According to DFT-PBE, CrMnSi2 (P21) (+2% uniaxial strain along [010]) has a cell parameter a of 4.556 Å, a b of 4.635 Å, a unit cell dimension c of 4.564 Å, a mass per unit volume of 5.621 g cm⁻³, a nearest-neighbor distance averaged over all atoms of 2.315 Å and a minimum first-shell distance around Mn of 2.292 Å.
According to DFT-r2SCAN, RuIr3Ni2Si3 (P3m1) (-1% uniaxial strain along [0001]) has a cell parameter a of 3.864 Å, a unit cell dimension c of 9.871 Å, a mass per unit volume of 11.44 g cm⁻³, a nearest-neighbor distance averaged over all atoms of 2.352 Å, a minimum first-shell distance around Si of 2.249 Å and a distance from silicon to the furthest atom in its first coordination sphere of 2.650 Å.
At the DFT-PBEsol level, Sc2InAlN4 (P2/m) shows a cell parameter a of 5.351 Å, a b of 3.157 Å, a unit cell dimension c of 5.469 Å, a mass per unit volume of 5.489 g cm⁻³, a nearest-neighbor distance averaged over all atoms of 2.178 Å and a lattice angle β of the conventional cell of 109.6 deg.
According to DFT-PBE, In2Sn5 (C2/m) (-1% uniaxial strain along [100]) has a cell parameter a of 4.778 Å, a b of 4.395 Å, a unit cell dimension c of 18.78 Å, a mass per unit volume of 6.948 g cm⁻³, a nearest-neighbor distance averaged over all atoms of 3.233 Å and a minimum first-shell distance around In of 3.246 Å.
In experiments on SiO2 (phase not stated) at ambient pressure, the density is 2.65 g/cm³ (crystalline). In experiments on SiO2 (β-cristobalite, I-42d) at ambient pressure, a = 5.07, c = 7.17 Å. At the DFT-PBE level, beta-cristobalite SiO2 (I-42d) (at 7.5 GPa) shows a cell parameter a of 4.485 Å, a unit cell dimension c of 7.360 Å, a mass per unit volume of 2.696 g cm⁻³, a nearest-neighbor distance averaged over all atoms of 1.623 Å, a minimum first-shell distance around Si of 1.623 Å and a distance from silicon to the furthest atom in its first coordination sphere of 1.623 Å.
At the DFT (LDA) level, Fe2CoNiB2 (Fmm2) shows a cell parameter a of 4.094 Å, a b of 6.839 Å, a unit cell dimension c of 7.053 Å, a mass per unit volume of 8.441 g cm⁻³ and a nearest-neighbor distance averaged over all atoms of 2.082 Å.
At the PBE+U level, SrVSiO5 (C2/c) shows a cell parameter a of 6.758 Å, a b of 8.998 Å, a unit cell dimension c of 7.112 Å and a lattice angle β of the conventional cell of 113.6 deg.
According to DFT-PBEsol, WCrO6 (P4/mmm) (at 12 GPa) has a cell parameter a of 3.667 Å, a unit cell dimension c of 7.253 Å, a mass per unit volume of 5.649 g cm⁻³, a nearest-neighbor distance averaged over all atoms of 1.803 Å, a minimum first-shell distance around W of 1.834 Å and a distance from tungsten to the furthest atom in its first coordination sphere of 1.874 Å.
According to PBE+U, Li2Ni2F7 (Ima2) has a cell parameter a of 10.45 Å, a b of 6.768 Å and a unit cell dimension c of 7.421 Å.
At the DFT-PBE level, PbMg2SSe2 (P-3m1) shows a cell parameter a of 3.973 Å, a unit cell dimension c of 10.00 Å, a mass per unit volume of 5.414 g cm⁻³ and a nearest-neighbor distance averaged over all atoms of 2.786 Å.
At the DFT (LDA) level, Sr2AlNbO6 (P4/mmm) shows a cell parameter a of 3.889 Å, a unit cell dimension c of 7.698 Å, a mass per unit volume of 5.578 g cm⁻³, a nearest-neighbor distance averaged over all atoms of 2.057 Å, a minimum first-shell distance around Nb of 1.940 Å and a distance from niobium to the furthest atom in its first coordination sphere of 1.945 Å.
At the DFT (LDA) level, HfZrAs4 (Pmn2_1) (-3% biaxial strain in the (100) plane) shows a cell parameter a of 3.734 Å, a b of 6.513 Å, a unit cell dimension c of 8.634 Å, a mass per unit volume of 9.007 g cm⁻³, a nearest-neighbor distance averaged over all atoms of 2.655 Å and a minimum first-shell distance around Zr of 2.661 Å.